DFT results

monoclinic MgAg$_{2}$SiSe$_{2}$S$_{2}$ in Pc, no. 7 by HSE06 (remark: doubtful: it includes the strain energy of another functional's geometry) => energy of mixing ΔE$_{mix}$ (reference states: MgAg$_{2}$SiSe$_{4}$ and MgAg$_{2}$SiS$_{4}$, both in space group Pmn21) 5.626 meV/atom